Simulation summary

Formula & Space group & System & Method & Remark & Equilibrium E_a for Ta-vacancy-assisted diffusion from the ground-state site, Ta-rich [eV] & Activation energy for Ta-vacancy-mediated diffusion at equilibrium under N-rich conditions, referenced to the most stable site [eV] \\
\hline
Ta2N (ditantalum nitride) & P-31m, #162 & platinum impurity atoms dissolved, rich limits from the elemental reference phases or the onset of spontaneous vacancy formation, neglecting secondary compound phases & r2SCAN & this method missed its lab check; this route is in doubt & 5.72 & 4.17 \\